Computed values

[DFT-PBEsol] Ni5ZnP [P4/mmm]: density of states within about 0.4 eV of the Fermi level = 0.984 states/eV per atom
[DFT-PBEsol] Hf2GeN [P63/mmc]: density of states within about 0.4 eV of the Fermi level = 0.375 states/eV per atom
[optPBE-vdW] W3Ni2N [P4132], neutral V_W, 24-atom cell: density of states within about 0.4 eV of the Fermi level = 0.703 states/eV per atom
[hybrid DFT (HSE06)] In4PAs3 [R-3m], neutral P vacancy, 32-atom cell: density of states within about 0.4 eV of the Fermi level = 0.322 states/eV per atom